Computed values

At the r²SCAN level, Sc2BeC2 (I4/mmm) shows a net magnetic moment of 0.00 μB per atom.